Computed values

In₂SiGeO₇ (Cm)
functional: PBE+D3(BJ)
remark: doubtful: it includes the strain energy of another functional's geometry
E_mix (ref. In₂Ge₂O₇ and In₂Si₂O₇, both C2/m): 4.386 meV/atom